Computed values

| compound | space group | theory | remark | energy of formation [eV per atom] |
|---|---|---|---|---|
| K3NbO8 | I-42m, No. 121 | PBEsol | - | -1.45 |
| ordered GeSe0.4Te0.6 | R-3m, No. 166 | PBEsol+SOC | doubtful: it includes the strain energy of another functional's geometry | -0.14 |
| ordered Hg0.5Zn0.5Se0.5Te0.5 | R3m, No. 160 | PET-MAD-S 1.6+D3(BJ) (machine-learned potential) | - | -0.40 |
| InGa2Sb3 | C222, No. 21 | PBEsol | - | -0.09 |